First-principles data

Compound	Space group	Case	Functional	Remark	Result
Ag<sub>15</sub>CuBe<sub>8</sub>Ge<sub>8</sub>O<sub>32</sub>	I-4, No. 82	element: Cu	a learned potential, harmonic, on a structure that the potential relaxed and DFT didn't	-	lowest optical phonon at Γ (negative if imaginary) by a learned potential -48 cm⁻¹; highest phonon at Γ without the LO shift by a learned potential 872 cm⁻¹; lowest phonon among the waves that double the cell (negative if imaginary) by a learned potential -39 cm⁻¹; most imaginary phonon (negative, or 0 if there is none) by a learned potential -48 cm⁻¹; top of the phonon spectrum by a learned potential 884 cm⁻¹
(211)-oriented Cd<sub>2</sub>SnGeP<sub>4</sub> surface	I-4, No. 82	-	DFT-r2SCAN	-	surface energy 0.75 J/m2
aluminum monotelluride (AlTe)	P2/m, No. 10	-	DFT-HSE06	-	computed least direct gap 2.23 eV
W2AlC	P63/mmc	-	DFT-r2SCAN	the magnetic order is undecided	magnetic moment 0.15 μB/atom
ScHf<sub>3</sub>C<sub>4</sub>	Pm-3m, No. 221	-	DFT-PBEsol	-	magnetic moment 0.00 μB/atom
(001)-oriented Zn<sub>3</sub>MoO<sub>6</sub> surface	P-42<sub>1</sub>m, No. 113	-	r2SCAN+rVV10	-	semilocal ionisation energy 9.32 eV; semilocal electron affinity 7.26 eV
Ba<sub>16</sub>Sr<sub>7</sub>CuU<sub>8</sub>O<sub>48</sub>	P-1, No. 2	-	DFT-HSE06	-	formation energy -3.14 eV/atom
MgAl<sub>2</sub>GeSb<sub>4</sub>	I-42m, No. 121	-	r2SCAN+rVV10	-	volume 30.1 Å³/atom
Cu<sub>4</sub>Al<sub>4</sub>TeS<sub>7</sub>	Pm, No. 6	point defect H<sub>i</sub>	r2SCAN, against HSE06's band edges	-	defect's donor level, below the conduction-band bottom 1.65 eV; defect's acceptor level, above the valence-band top 0.74 eV; defect's deepest level, from the nearer band edge 0.74 eV; formation energy of interstitial H⁺ at the valence-band top, from H2 gas 1.10 eV
(112)-oriented Mo<sub>4</sub>NiGe<sub>3</sub> surface	I4/mcm, No. 140	non-spin-polarized	DFT-r2SCAN	-	work function 4.40 eV
Ni(HCO<sub>3</sub>)<sub>2</sub>	Pbca, No. 61	-	r2SCAN+U	-	formation energy -1.34 eV/atom
monoclinic AgBe₆Au₁₁O₂₄	C2/m, No. 12	(2 0 1) face	HSE06, as a correction to r2SCAN+rVV10	-	ionisation energy by HSE06 9.16 eV; electron affinity by HSE06 6.80 eV
Mg<sub>2</sub>PtAu	P4/mmm, No. 123	-	DFT-r2SCAN	-	shear modulus 35 GPa; Young's modulus 95 GPa
Sr6ZrO8	Fm-3m	interstitial H	DFT-r2SCAN	-	binding energy of one added H atom -1.89 eV; volume that one added H atom takes up 8.9 Å³; change of the cell's net moment with one H atom added 1 μB
CsTa2V4Sb6	C2/m	-	r2SCAN+rVV10	-	density 7.48 g/cm³; energy above competing phases 4 meV/atom; cohesive energy 4.46 eV/atom; states at Fermi level 0.41 per eV per atom
ZrPt5Al	P4/mmm	-	DFT-PBEsol	-	volume 16.0 Å³/atom